Computed values

* ordered In0.25Al0.75As in P-43m, cubic, Ti_{i} center, ordered alloy: r²SCAN distance from the Ti atom to its nearest neighbour, As (charge +4) 2.43 Å, distance from the Ti atom to its nearest neighbour, As (charge +3) 2.43 Å, distance from the Ti atom to its nearest neighbour, Al (charge +2) 2.69 Å, distance from the Ti atom to its nearest neighbour, Al (charge +1) 2.65 Å
* ordered Ga0.875Al0.125As in F-43m, cubic, Ti_{Al} center, ordered alloy: DD-RSH-CAM distance from the Ti atom to its nearest neighbour, As (charge +1) 2.46 Å, displacement of the Ti atom from the lattice site (charge +1) 0.06 Å, distance from the Ti atom to its nearest neighbour, As (charge 0) 2.52 Å, displacement of the Ti atom from the lattice site (charge 0) 0.06 Å, distance from the Ti atom to its nearest neighbour, As (charge -1) 2.54 Å, displacement of the Ti atom from the lattice site (charge -1) 0.01 Å